Computed values

HSE06 on r2SCAN geometries gives an O atom (bonded to 3 In; 3.35 Å from the defect) at an O vacancy (charge +2; the missing O was bonded to 3 In; nearest metals In at 2.2 Å, In at 2.3 Å, In at 2.6 Å, Ga at 3.3 Å and Zn at 3.7 Å) in underdense amorphous InGaZnO4 of density 4.75 g/cm³ (remark: such values missed their lab check; a learned potential made the glass; includes a lasting rearrangement of the glass) a quadrupole coupling C_Q of ¹⁷O of 6.20 MHz.
DFT (r2SCAN) predicts that an O atom (bonded to 4 In at 2.14 to 2.24 Å) in amorphous form of In2O3 (pristine structure from quench run 3) (remark: such values missed their lab check; a learned potential made the glass) has a quadrupole coupling C_Q of ¹⁷O of -1.67 MHz and a field-gradient asymmetry η of 0.61.
HSE06 on r2SCAN geometries predicts that an O atom (bonded to 2 In and 2 Zn; 2.24 Å from the defect) at an O vacancy (charge +2; the missing O was bonded to 1 In and 4 Zn; nearest metals Zn at 2.0 Å, Zn at 2.0 Å, In at 2.3 Å, Zn at 2.8 Å and Zn at 2.9 Å) in amorphous In-Zn oxide (In:Zn = 1:3) (remark: such values missed their lab check; a learned potential made the glass) has a quadrupole coupling C_Q of ¹⁷O of 1.50 MHz.
r2SCAN with semicore states gives an O atom (bonded to 1 In and 2 Ga at 1.80 to 2.19 Å) in amorphous 2:3:1 indium-gallium-zinc oxide (pristine structure from quench run 1) (remark: such values missed their lab check; a learned potential made the glass) a quadrupole coupling C_Q of ¹⁷O of 4.38 MHz.
LAK on r2SCAN geometries predicts that an O atom (bonded to 3 Ga at 1.84 to 1.89 Å) in amorphous form of Ga2O3 (pristine structure from quench run 3) (remark: such values missed their lab check; a learned potential made the glass) has a quadrupole coupling C_Q of ¹⁷O of 4.57 MHz.
DFT (r2SCAN) predicts that an O atom (bonded to 3 In and 1 Zn at 1.94 to 2.42 Å) in a-In-Zn-O (cation ratio In:Zn = 2:1) (pristine structure from quench run 1) (remark: such values missed their lab check; a learned potential made the glass) has a quadrupole coupling C_Q of ¹⁷O of -2.92 MHz and a field-gradient asymmetry η of 0.66.
LAK on r2SCAN geometries predicts that an O atom (bonded to 1 In and 2 Ga; 2.82 Å from the defect) at an O vacancy holding one H (charge +1; as H on metal; the missing O was bonded to 2 In and 1 Ga; nearest metals In at 1.8 Å, In at 2.0 Å, Ga at 2.8 Å, In at 3.6 Å and Ga at 3.7 Å) in a-In-Ga-O (cation ratio In:Ga = 1:1) (remark: such values missed their lab check; a learned potential made the glass; includes a lasting rearrangement of the glass) has a quadrupole coupling C_Q of ¹⁷O of 5.61 MHz.
LAK on r2SCAN geometries predicts that an O atom (bonded to 1 Ga and 3 Zn at 1.88 to 2.07 Å) in amorphous 1:3:6 indium-gallium-zinc oxide (pristine structure from quench run 1) (remark: such values missed their lab check; a learned potential made the glass) has a quadrupole coupling C_Q of ¹⁷O of -3.13 MHz.